Computed values

hybrid DFT (HSE06) predicts that InAl4N2P3 (R3m, rhombohedral) (+1% biaxial strain in the (10-10) plane) has a calculated band gap Eg of 0.44 eV.
DFT-PBEsol predicts that ZnAl2O4 spinel (Fd-3m) (-0.5% biaxial strain in the (001) plane) has a calculated band gap Eg of 4.00 eV.